Simulation summary

Experiment gives Ag on SiC (3C) a Schottky barrier for electrons of 0.4 eV (n-type, as-deposited contact). Experiment gives Ag on SiC (6H) a Schottky barrier for holes of 1.15 eV (p-type, photoresponse). When Ag on 3C-SiC(110) is calculated with r2SCAN with HSE06 band edges (remark: this method failed its lab check), the n-type SBH is 0.70 eV and the p-type SBH is 1.52 eV.